Simulation summary

| formula | space group | case | functional | result |
|---|---|---|---|---|
| scandium niobium germanide ScNbGe | P4/nmm | - | hybrid DFT (HSE06) | theoretical band gap E_g 0.0 eV |
| SrLaGa₂ intermetallic | P2₁/m | (010) surface, 8.7 Å thick film | DFT (r2SCAN) | N(E) within ~0.2 eV of E_F 0.918 states/eV per atom |
| Ga1 Mg1 N4 P1 Zn1 | Pc | - | DFT (r2SCAN) | mean atomic volume 11 Å3/atom |
| (010) La1 P2 Sb1 surface | Cm | 11.9 Å thick film | DFT (PBEsol) | E_vac − E_VBM 4.3 eV |